Computed values

With DFT (PBEsol), we obtain for Co2Pd3Fe (space group Pmm2) (-1.5% uniaxial strain along [001]) a maximum first-shell Co–neighbour separation r_max of 2.825 Å.